Compound & Space group & Case & Theory & Result \\
\hline
TiTa₂Nb₃ & P4/mmm & same cell size and shape as TiTa₂Mo₃ & DFT (PBEsol) & lowest optical phonon at the zone centre (negative if imaginary) 56.58 cm⁻¹ \\
CdZnGe₂Bi₄ & I4̄ & -4.5% biaxial strain parallel to (001) & r2SCAN meta-GGA & lowest optical phonon at the zone centre (negative if imaginary) 19.34 cm⁻¹ \\
SeO₂ & C2/c & - & optPBE-vdW & lowest optical phonon at the zone centre (negative if imaginary) 100.1 cm⁻¹ \\
AuPS₂ & Cm & +1.6% axial strain in the [001] direction & r2SCAN+D3(BJ) & lowest optical phonon at the zone centre (negative if imaginary) 92.80 cm⁻¹ \\
CsRb3K2Tl2Te4 & Pm & - & DFT (PBEsol) & lowest optical phonon at the zone centre (negative if imaginary) 15.88 cm⁻¹; mean electronic relative permittivity 4.997; long-wavelength refractive index (mean over directions) 2.235 \\
CaSnSe₂ & P4/mmm & - & SevenNet-l3i5 (machine-learned potential) & lowest optical phonon at the zone centre (negative if imaginary) -32.60 cm⁻¹ \\
TaCr₂SiC₄ & P3m1 & pressure: 4.5 GPa & HSE06 hybrid DFT & lowest optical phonon at the zone centre (negative if imaginary) 84.94 cm⁻¹ \\
GeO₂ & Pna2₁ & - & r2SCAN meta-GGA & lowest optical phonon at the zone centre (negative if imaginary) 87.64 cm⁻¹ \\
Tl₂ZrF₆ & P3̄m1 & pressure: 5 GPa & r2SCAN meta-GGA & lowest optical phonon at the zone centre (negative if imaginary) 54.32 cm⁻¹; mean electronic relative permittivity 3.150; long-wavelength refractive index (mean over directions) 1.775; birefringence (extraordinary less ordinary index) -0.044 \\
h-BN & P6₃/mmc & - & r2SCAN+rVV10 & lowest optical phonon at the zone centre (negative if imaginary) 52.26 cm⁻¹ \\
Ag₃AsO₄ & P4̄3n & +1% biaxial strain parallel to (001) & PET-OMAD-S (machine-learned potential) & lowest optical phonon at the zone centre (negative if imaginary) -35.52 cm⁻¹ \\
Mg₂Zn₃S₅ & R3m & under +1.12% shear between [11̄00] and [112̄0] & DFT (PBEsol) & lowest optical phonon at the zone centre (negative if imaginary) 44.92 cm⁻¹ \\
VW & Fd3̄m & - & DFT-LDA & lowest optical phonon at the zone centre (negative if imaginary) 194.9 cm⁻¹ \\
GeSi₅ & Imm2 & - & DFT (PBEsol) & lowest optical phonon at the zone centre (negative if imaginary) 112.0 cm⁻¹; mean lattice thermal conductivity at 300 K 52.41 W/(m K); mean lattice thermal conductivity at 300 K with a single isotope of each element 57.08 W/(m K) \\
Mg₂HfTiN₄ & P2/m & - & DFT (PBEsol) & lowest optical phonon at the zone centre (negative if imaginary) -171.7 cm⁻¹ \\
Y₂IrGa₃ & Cm & - & DFT (PBEsol) & lowest optical phonon at the zone centre (negative if imaginary) 89.79 cm⁻¹; electron-phonon coupling constant λ 0.585; electrons' mean free path at 300 K 3.872 nm \\
MgCd₂SeTe₂ & Cm & pressure: 4 GPa & DFT (PBEsol) & lowest optical phonon at the zone centre (negative if imaginary) 26.42 cm⁻¹; mean lattice thermal conductivity at 300 K 1.452 W/(m K); mean lattice thermal conductivity at 300 K with a single isotope of each element 1.458 W/(m K) \\
alpha-NbPd₃ & - & - & PET-MAD-S 1.6 (machine-learned potential) & lowest optical phonon at the zone centre (negative if imaginary) 144.9 cm⁻¹ \\
Ag₂AuIn & P4/mmm & same cell size and shape as Pd₂AuIn & HISS & lowest optical phonon at the zone centre (negative if imaginary) 86.50 cm⁻¹ \\
KNbO₃ & P4mm & -1.5% axial strain in the [001] direction & HSE06 hybrid DFT & lowest optical phonon at the zone centre (negative if imaginary) -156.4 cm⁻¹ \\
B₇P₂As₃Sb₂ & R3m & +2.4% biaxial strain parallel to (112̄0) & r2SCAN meta-GGA & lowest optical phonon at the zone centre (negative if imaginary) 65.06 cm⁻¹ \\
Al₂In₂PAsSb₂ & Cm & -1% axial strain in the [100] direction & HSE06 hybrid DFT & lowest optical phonon at the zone centre (negative if imaginary) 40.48 cm⁻¹ \\
CdSc4C2S & P-6m2 & - & DFT (PBEsol) & lowest optical phonon at the zone centre (negative if imaginary) 52.41 cm⁻¹; resistivity from phonons at 300 K (in the basal plane) 66.33 μΩ cm; electron-phonon coupling constant λ 0.526; electrons' mean free path at 300 K 2.877 nm \\
Pt8Sn & I4/mmm & - & DFT (PBEsol) & lowest optical phonon at the zone centre (negative if imaginary) 84.76 cm⁻¹ \\
In₄NPAs₂ & R3m & +2% strain along the [11̄00] axis, no transverse cell relaxation & DFT (PBEsol) & lowest optical phonon at the zone centre (negative if imaginary) 34.04 cm⁻¹ \\
CsRb₂P & Fm3̄m & same cell size and shape as CsRb₂As & SG4 & lowest optical phonon at the zone centre (negative if imaginary) 46.23 cm⁻¹ \\
CsRb₃Tl₂Ag₂Te₄ & Pm & same cell size and shape as CsRb₃Tl₂In₂Te₄ & DFT (PBEsol) & lowest optical phonon at the zone centre (negative if imaginary) 13.98 cm⁻¹ \\
hexagonal Pt₂Si & - & - & DFT (PBEsol) & lowest optical phonon at the zone centre (negative if imaginary) 47.07 cm⁻¹ \\
Ca₃GeF₂ & Cmcm & same cell size and shape as Ca₃SnF₂ & DFT (PBEsol) & lowest optical phonon at the zone centre (negative if imaginary) 48.66 cm⁻¹ \\
AlPSnS & P3m1 & - & rVV10 & lowest optical phonon at the zone centre (negative if imaginary) 69.70 cm⁻¹ \\
HfNb2Pt & P42/mmc & - & PET-OMat-S (machine-learned potential) & lowest optical phonon at the zone centre (negative if imaginary) 81.14 cm⁻¹ \\
Ge₂Sn₄Se₅Te & P3m1 & -1% biaxial strain parallel to (112̄0) & N12 & lowest optical phonon at the zone centre (negative if imaginary) 28.07 cm⁻¹ \\